Simulation summary

According to r²SCAN, Zr2AlB3 (P-3m1) has a density of 5.26 g/cm^3, an energy relative to competing phases of 132 meV/atom, a cohesive energy per atom of 6.41 eV atom⁻¹ and a density of states at the Fermi level of 0.37 per eV per atom.
At the r²SCAN level, Rb3NiO4 (I-42m) shows a density of 3.87 g/cm^3 and a cohesive energy per atom of 3.36 eV atom⁻¹.
According to r²SCAN+rVV10, CsTaSe3 (Cmc21) has a density of 6.06 g/cm^3, an energy relative to competing phases of -40 meV/atom and a cohesive energy per atom of 4.63 eV atom⁻¹.
At the r²SCAN level, ordered Rb0.2Li0.8Br (I-4) shows a density of 2.94 g/cm^3, an energy relative to competing phases of 44 meV/atom and a cohesive energy per atom of 3.12 eV atom⁻¹.
At the r²SCAN+rVV10 level, Pt4Se3Cl2 (I-4m2) shows a density of 9.21 g/cm^3, an energy relative to competing phases of 33 meV/atom and a cohesive energy per atom of 4.34 eV atom⁻¹.
According to r²SCAN, MnThSe3 (Cmcm) has a density of 7.17 g/cm^3 and a cohesive energy per atom of 4.94 eV atom⁻¹.
According to r²SCAN+rVV10, CsTl4BrF4 (Cmcm) has a density of 7.30 g/cm^3, an energy relative to competing phases of 20 meV/atom and a cohesive energy per atom of 3.43 eV atom⁻¹.
At the r²SCAN level, Sr2(CO3)(SO3) (Pm) shows a density of 3.83 g/cm^3, an energy relative to competing phases of 53 meV/atom and a cohesive energy per atom of 5.51 eV atom⁻¹.
According to r²SCAN+U+rVV10, Cs2Cr2Cl5F (Cc) has a density of 3.60 g/cm^3.
According to r²SCAN+U+rVV10, LiMnGe2O6 (Pmna) has a density of 4.52 g/cm^3.
According to r²SCAN, Si2O(SO4)3 (R-3c) has a density of 2.05 g/cm^3 and a cohesive energy per atom of 4.82 eV atom⁻¹.
At the r²SCAN+U level, FeV3O6 (R3) shows a density of 4.99 g/cm^3 and an energy relative to competing phases of 8 meV/atom.
At the r²SCAN level, MgNiRh2B (P4/mmm) shows a density of 7.82 g/cm^3, an energy relative to competing phases of 77 meV/atom, a cohesive energy per atom of 5.09 eV atom⁻¹ and a density of states at the Fermi level of 0.41 per eV per atom.
According to r²SCAN, PtSiS (Pc) has a density of 8.52 g/cm^3, an energy relative to competing phases of 16 meV/atom and a cohesive energy per atom of 5.25 eV atom⁻¹.
According to GGA-PBE, MgRu (Pm-3m) has a density of 6.78 g/cm^3, an energy relative to competing phases of 377 meV/atom, a cohesive energy per atom of 3.85 eV atom⁻¹ and a density of states at the Fermi level of 1.47 per eV per atom.
At the r²SCAN level, GdScCl6 (R-3) shows a density of 3.21 g/cm^3, an energy relative to competing phases of 42 meV/atom and a cohesive energy per atom of 4.46 eV atom⁻¹.
According to r²SCAN, NbMn2Co4Al (P4/mmm) has a density of 7.82 g/cm^3, a cohesive energy per atom of 4.72 eV atom⁻¹ and a density of states at the Fermi level of 0.247 per eV per atom.
According to r²SCAN+rVV10, Ag5InSe4 (P21) has a density of 7.11 g/cm^3 and a cohesive energy per atom of 3.16 eV atom⁻¹.
At the r²SCAN+U level, Ca2BiCrO6 (Cmc21) shows a density of 5.00 g/cm^3 and an energy relative to competing phases of -16 meV/atom.
According to r²SCAN, La2FeAlO6 (R-3) has a density of 6.56 g/cm^3 and a cohesive energy per atom of 6.49 eV atom⁻¹.
According to r²SCAN, Mn3Ir4 (Cmcm) has a density of 16.17 g/cm^3, an energy relative to competing phases of 12 meV/atom, a cohesive energy per atom of 5.85 eV atom⁻¹ and a density of states at the Fermi level of 0.58 per eV per atom.
At the r²SCAN+U level, K3BiCo2W2O12 (P42/nnm) shows a density of 6.90 g/cm^3 and an energy relative to competing phases of 122 meV/atom.
According to r²SCAN, PaU2B3N3 (Cmcm) has a density of 12.03 g/cm^3, an energy relative to competing phases of 23 meV/atom, a cohesive energy per atom of 6.84 eV atom⁻¹ and a density of states at the Fermi level of 0.47 per eV per atom.
At the r²SCAN level, HgF2 (I-42d) shows a density of 7.38 g/cm^3 and a cohesive energy per atom of 2.11 eV atom⁻¹. Measurements on HgF2 (Fm-3m) find a cohesive energy of 2.25 eV per atom (heats of formation).